Task: estimate the r2SCAN+rVV10 result for the band of the antisymmetric C-H stretch of CH2 bonded to two C (mixed with the antisymmetric C-H stretch of CH3 bonded to C; antisymmetric C-H stretch of CH2 bonded to C and Si; one mode per cell) at the reacting site after the step O-H* + Si(nPr)(OMe)3 → O-Si(nPr)(OMe)2* + MeOH on α-cristobalite SiO2(101) slab bearing 4.9 single silanols (≡Si-OH) per square nanometer of surface (cell covering 1.6 square nanometres) (remark: such values missed their lab check in r2SCAN+rVV10; the product may have lower forms).
Answer: harmonic frequency 3053 cm-1, anharmonic wavenumber ν̃_anh (Morse approximation) 2925 cm-1 and harmonic wavenumber with deuterium substituted for hydrogen 2261 cm-1